compound	functional	remark	activation energy relative to the separately adsorbed reactants [eV]
*Ru(CH2CHCH2) + *O → *Ru(CH2CCH2) + *OH on Ru(0001)	optB88-vdW//rev-vdW-DF2	the same calculation in rev-vdW-DF2 missed its lab check	1.94
reaction Mo(Cp)* + O* → Mo* + cyclo[CH(O)CHCHCHCH]* on Mo(111)	rev-vdW-DF2	this method missed its lab check; a lower path, on which other bonds change too, may exist; only an estimate, as no saddle converged	3.39